MgZr2Au6 [C2/m] | DFT (r2SCAN) | field gradient Vzz (Mg) 0.28 ×10²¹ V/m² | field gradient's asymmetry (Mg) 0.18 | quadrupole coupling size (Mg) 1.34 MHz | highest NQR line (Mg) 0.400 MHz | field gradient Vzz (Zr) -2.96 ×10²¹ V/m² | field gradient's asymmetry (Zr) 0.67
GdSi3N5 [#19] | DFT (r2SCAN) | electrons per atom (filled shells, Gd 5d) 1.3 | band centre from the valence band top (filled shells, Gd 5d) -2.20 eV | electrons per atom (filled shells, Gd 4f) 7.1 | band centre from the valence band top (filled shells, Gd 4f) -3.75 eV | electrons per atom (filled shells, Si 3p) 1.1 | band centre from the valence band top (filled shells, Si 3p) -4.78 eV